Simulation summary

When half-Heusler YNiSb ((001) biaxial strain, ε = +2.4%) is calculated with GGA-PBEsol, the energy relative to the unstrained structure is 15.85 meV/atom and the mean in-plane normal stress in the tension-positive convention is 4.996 GPa.
When SiSn in P6₃mc, #186 ((0001) biaxial strain, ε = +0.75%) is calculated with r²SCAN, the energy relative to the unstrained structure is 1.457 meV/atom and the mean in-plane normal stress in the tension-positive convention is 1.138 GPa.
When GaAlPSb in Pmm2, #25 (uniaxially strained by -1.2% along [010]) is calculated with PBE+D3(BJ), the energy relative to the unstrained structure is 1.172 meV/atom and the uniaxial stress (tension positive) is -1.292 GPa.
We ran MACE-MPA-0 (machine-learned potential) on hexagonal La2O2S in P-3m1 (+2.4% biaxial strain in the (0001) plane) and found that its energy relative to the unstrained structure is 10.41 meV/atom and its mean in-plane normal stress in the tension-positive convention is 3.327 GPa.
We ran MACE-MPA-0 (machine-learned potential) on Cu in Fm-3m (-0.8% biaxial strain in the (001) plane) and found that its energy relative to the unstrained structure is 0.512 meV/atom and its mean in-plane normal stress in the tension-positive convention is -0.882 GPa.
We ran PET-MAD-S 1.6+D3(BJ) (machine-learned potential) on NaCl-type SrS ((111) biaxial strain, ε = +1.5%) and found that its energy relative to the unstrained structure is 3.677 meV/atom and its mean in-plane normal stress in the tension-positive convention is 1.424 GPa.
We ran GGA-PBE on rutile SnO2 in P42/mnm (-3% biaxial strain in the (001) plane, other dimensions held) and found that its energy relative to the unstrained structure is 28.70 meV/atom and its mean in-plane normal stress in the tension-positive convention is -12.62 GPa.
We ran PET-OMAD-S+D3(BJ) (machine-learned potential) on BaMg2Sb2 in P-3m1 (-0.8% biaxial strain in the (0001) plane) and found that its energy relative to the unstrained structure is 0.938 meV/atom and its mean in-plane normal stress in the tension-positive convention is -0.639 GPa.
We ran GGA-PBE on CaO (uniaxially strained by +3% along [001]) and found that its energy relative to the unstrained structure is 6.088 meV/atom and its uniaxial stress (tension positive) is 4.297 GPa.
We ran PET-OMAD-S (machine-learned potential) on wurtzite ZnS ((0001) biaxial strain, ε = +0.75%) and found that its energy relative to the unstrained structure is 1.021 meV/atom and its mean in-plane normal stress in the tension-positive convention is 1.108 GPa.
When GaAl₂N₃ in I4/mmm, #139 (uniaxially strained by +2% along [100]) is calculated with GGA-PBEsol, the energy relative to the unstrained structure is 4.835 meV/atom and the uniaxial stress (tension positive) is 9.055 GPa.
When Ag (+3% [001]/[110] shear strain) is calculated with GGA-PBE (remark: doubtful), the energy relative to the unstrained structure is 0.738 meV/atom.
When ScInN₂ in P4/mmm, #123 (+1.2% [001]/[110] shear strain) is calculated with PET-MAD-S 1.6 (machine-learned potential), the energy relative to the unstrained structure is 0.757 meV/atom and the tangential stress is 1.650 GPa.
When antifluorite Rb₂Se in Fm3̄m, #225 ((001) biaxial strain, ε = +1.5%) is calculated with SevenNet-0 (machine-learned potential), the energy relative to the unstrained structure is 1.602 meV/atom and the mean in-plane normal stress in the tension-positive convention is 0.379 GPa.
When half-Heusler HfNiSn in F4̄3m, #216 ((001) biaxial strain, ε = +1.2%) is calculated with PET-OMAD-S (machine-learned potential), the energy relative to the unstrained structure is 4.288 meV/atom and the mean in-plane normal stress in the tension-positive convention is 3.052 GPa.
We ran PET-MAD-S 1.6+D3(BJ) (machine-learned potential) on B₃N₂As in I4̄m2, #119 (uniaxially strained by -3% along [100]) and found that its energy relative to the unstrained structure is 8.995 meV/atom and its uniaxial stress (tension positive) is -11.81 GPa.